Simulation summary

Calculations on Ga₃In₂Hg₄RbSe₆S₆ (space group P1) with r2SCAN yield a magnetic moment of 0.00 μB/atom. Calculations on TiZr₃O (space group Pm3̄m) with r2SCAN+rVV10 yield a magnetic moment of 0.00 μB/atom. With r2SCAN+U, we obtain for V₂PbO₇ (space group P2₁) a magnetic moment of 0.00 μB/atom. Calculations on rock-salt InN (space group Fm-3m) with r2SCAN yield a magnetic moment of 0.00 μB/atom. With r2SCAN+rVV10, we obtain for ordered InAs₀.₂₅P₀.₇₅ (space group I4̄2m) a magnetic moment of 0.00 μB/atom. With r2SCAN, we obtain for Pt₂Ca₃ (space group P4/mbm) a magnetic moment of 0.00 μB/atom. With r2SCAN, we obtain for Ti4C3Sb (space group P63/mmc) a magnetic moment of 0.00 μB/atom. With r2SCAN, we obtain for SnGaSbO₆ (space group Pnc2) a magnetic moment of 0.00 μB/atom. With HSE06, we obtain for Mg₆GeO₈ (space group Cmmm) a magnetic moment of 0.00 μB/atom. With r2SCAN+rVV10, we obtain for ScVO4 (space group P-1) a magnetic moment of 0.00 μB/atom. With r2SCAN, we obtain for MgCa₃O (space group Pm3̄m) a magnetic moment of 0.00 μB/atom. Calculations on Pd₂Rb (space group Fd3̄m) with r2SCAN yield a magnetic moment of 0.00 μB/atom.